Computed values

An O atom (bonded to 1 In, 2 Ga and 1 Zn at 1.87 to 2.22 Å) in amorphous InGaZnO4 of low density (5.53 g/cm³) (defect-free, quenched sample 1) was studied in r2SCAN (remark: such values missed their lab check; a learned potential made the glass), where its nuclear quadrupole coupling constant C_Q of ¹⁷O equals -2.66 MHz and its asymmetry parameter of the nuclear quadrupole interaction equals 0.86.
Within transition-state theory on rev-vdW-DF2//r2SCAN+rVV10, the reaction CHO2* → CHO* + O* at a full inhibitor layer of HCOOH (bound by HCOOH → CHO2* + ½ H2; 5.6 per nm²) on bare TiN(100) (1.78 nm² cell) (remark: r2SCAN+rVV10 missed its lab check on layers' densities and losses; with estimated vibrations) is found to have a log10 of the first-order rate constant of the forward reaction in s⁻¹ at 250 °C of -9.8.
hexagonal tantalum disilicide was studied in r2SCAN + SOC (remark: not checked against measurements), where its specific Sharvin conductance, (0001) plane equals 0.332 ×10¹⁵ S/m², its specific Sharvin conductance, (10-10) plane equals 0.358 ×10¹⁵ S/m², its specific Sharvin conductance, (11-20) plane equals 0.372 ×10¹⁵ S/m², its specific Sharvin conductance, (10-11) plane equals 0.383 ×10¹⁵ S/m² and its average Sharvin conductance per unit area over all plane orientations equals 0.374 ×10¹⁵ S/m².
the reaction 2 Ta(CH3O)5(g) + 11 [Al(CH3)2Cl]2(g) → Ta2Al(s) + 10 Al(CH3O)(CH3)2(g) + 11 Al(CH3)Cl2(g) + 13 CH3(g) was studied in CCSD(T) with measured sublimation enthalpies and rev-vdW-DF2's formation energy of the solid, where its reaction enthalpy ΔH at T = 298 K equals 36.38 eV.
Within ωB97X-D3(BJ), the transition state of the gas-phase oxidative addition Ir(MeCp) + NH3 → IrH(MeCp)(NH2) (triplet path) is found to have a length of the breaking N–H bond of 1.40 Å, an order of the breaking nitrogen-hydrogen bond from Mayer analysis of 0.41, an Ir···N separation in the nascent bond of 2.02 Å, a Mayer bond index for the forming Ir-N bond of 0.72, an Ir···H separation in the nascent bond of 1.69 Å and a Mayer bond index for the forming Ir-H bond of 0.59.
the gas-phase reaction GaMe2Cl → GaMe2 + Cl was studied in a collision-limit estimate on ωB97M-V//PBE0-D3(BJ) (remark: not checked against measurements), where its upper bound on log10(k∞/s⁻¹) at 200 °C equals -33.8, its upper bound on log10(k∞/s⁻¹) at 300 °C equals -25.0 and its upper bound on log10(k∞/s⁻¹) at 400 °C equals -18.8.
the gas-phase dissociation GaMe(NH2)2 → Ga(NH2)2 + CH3 was studied in ωB97M-V//ωB97X-D3(BJ) (remark: not checked against measurements), where its bond dissociation energy at 0 K equals 3.38 eV.
Within RPBE, cubic indium monoantimonide (F-43m) ([111] tensile deformation with full transverse and shear relaxation) is found to have a true stress at 15% tensile strain of 5.69 GPa, a true stress at 16.2% tensile strain of 5.64 GPa and a true stress at 17.5% tensile strain of 5.47 GPa.
Within r2SCAN with HSE06 band edges, the Cl interstitial in monoclinic Al7BN8 (Cm) (ordered phase of the alloy) (remark: a lower state may be missing; the host's gap may be too narrow; the guest may have taken a host atom's site) is found to have a (+1/+2) double donor level above the valence band of 1.35 eV, a (+1/+2) double donor level below the conduction band of 3.73 eV, a (−1/+1) transition level above the valence band of 2.94 eV and a (−1/+1) transition level below the conduction band of 2.15 eV.
Within rev-vdW-DF2//r2SCAN+rVV10, the reaction Ru(EtCp)2 → Ru(EtCp)* + EtCp* (Ru(EtCp)2 = bis(ethylcyclopentadienyl)ruthenium) at a full inhibitor layer of 1-octanethiol (bound by OctSH → C8H17S* + ½ H2; 6.1 per nm²), less one molecule per cell, on bare copper(111) (supercell area of 1.48 nm²) (remark: not checked against measurements; from a constrained structure, not a true saddle; the inhibitors move aside, over an unknown barrier) is found to have a transition-state energy relative to the separated reactants of 5.88 eV, an activation barrier from the adsorbed state of 6.46 eV and a transition-state destabilization by the inhibitor (positive if raised), inhibited minus uninhibited surface at their respective best sites of 5.78 eV.
ZnCl* + H* → Zn* + HCl* on the Mo(110) surface was studied in rev-vdW-DF2 (remark: this method puts whole depositions too far uphill), where its reaction energy at infinite separation of the adsorbed species equals 1.85 eV.
Vanadium (V, which isn't a vacancy) on Zr's site in Pb2ZrTiO6 (R3m) was studied in r2SCAN, where its number of unpaired electrons in the +1 charge state equals 0.0, its number of unpaired electrons in the 0 charge state equals 1, its number of unpaired electrons in the -1 charge state equals 2, its number of unpaired electrons in the -2 charge state equals 3, its V site-projected magnetic moment inside the PAW augmentation sphere, defect charge 0 equals 0.96 μ_B and its V site-projected magnetic moment inside the PAW augmentation sphere, defect charge -1 equals 1.75 μ_B.
Within harmonic transition-state theory on optB88-vdW//rev-vdW-DF2, the fragmentation of surface-bound Al(N(CH3)2)2F into the adsorbates Al(N(CH3)2)F and N(CH3)2 on γ-TiAl(110) terminated by aluminum (remark: the same calculation in rev-vdW-DF2 missed its lab check on barriers) is found to have a log10 of the rate constant of the forward reaction in s⁻¹ at 200 °C of 3.3, a log10 of the rate constant of the forward reaction in s⁻¹ at 300 °C of 5.0, a log10 of the rate constant of the forward reaction in s⁻¹ at 400 °C of 6.3, a common logarithm of the rate constant of the back reaction in s⁻¹ per site, at 300 °C and unit coverages of 7.0 and a log10 γ at 300 °C, γ = reaction probability per gas-surface collision of 0.0.
An O atom (neighbours Ga at 1.82 Å (which has 4 O), Zn at 1.89 Å (4 O), Zn at 2.03 Å (4 O)) in a-In–Ga–Zn–O with cation ratio In:Ga:Zn = 1:1:2 (undefected host, quenched structure no. 3, broadening width 1 eV, energies corrected to reproduce the experimental peak in ZnO) was studied in LAK with a full core hole on r2SCAN geometries (remark: not checked against measurements; a learned potential made the glass), where its O K-edge peak absorption cross section (single peak) equals 1.21 Mb.
Within optB88-vdW//rev-vdW-DF2, the reaction C2H2* → CHC* + H* on W(110) (remark: the same calculation in rev-vdW-DF2 missed its lab check) is found to have an activation energy from the adsorbed reactant of 1.18 eV and an Ea,app (from the gas-phase reactant) of -3.14 eV.
Within optB88-vdW//PBE0-D3(BJ), the gas-phase reaction Al(CH3CH(CH2)CH3)2I → AlH(CH3CH(CH2)CH3)I + CH3C(CH2)CH3 (remark: the same calculation in ωB97M-V missed its lab check on main-group barriers; the saddle lies below the separated products) is found to have an activation enthalpy ΔH‡ at 298 K, one step of 87.9 kJ mol⁻¹.